Computed values

AlN(0001) with 3/4 ML of F (1 ML = one per top-layer Al atom), surface Al atom (bonded to 3 N and F; 1.8 Å below the adsorbate-free surface's top heavy atom; one of 3 alike) beside reacted SiMe3Cl (split into C3H9Si (on F) and Cl (on Al)), 1.00 nm⁻² coverage / r2SCAN+rVV10 (remark: the slab has an unscreened polarization field; other products may be lower) / shortest Al-N bond distance 1.86 Å / longest Al-N bond distance 1.90 Å / bond distance R(Al–F) 1.96 Å